DFT results

compound & symmetry & theory & result \\
\hline
monoclinic BaYb(CN2)Cl2 & Cm & r2SCAN meta-GGA & electron effective mass along b 0.56 m_e; conduction-band effective mass at 18° from [101] 0.75 m_e; conduction-band effective mass at 3° from [10−1] 1.1 m_e \\
orthorhombic Nb12Bi3Sb & Pmmm & r2SCAN meta-GGA & mean Bader atomic volume of niobium 17.4 Å^3; mean Bader atomic volume of bismuth 24.0 Å^3; mean Bader atomic volume of antimony 23.4 Å^3 \\